Calculated properties

SrFeSiO4 in Cc
functional: r²SCAN+U
largest site-resolved magnetic moment: 3.31 μ_B
μ0M: 0.00 T
E(lowest non-FM order) − E(FM): -3 meV per magnetic atom

rock-salt EuS in Fm-3m
functional: GGA-PBE
largest site-resolved magnetic moment: 6.72 μ_B
μ0M: 1.62 T
spin polarization ratio at the Fermi energy (absolute value): 81 %
E(lowest non-FM order) − E(FM): 24.7 meV per magnetic atom
experiment: saturation magnetisation 1.488 T (low temperature, T to 0 K)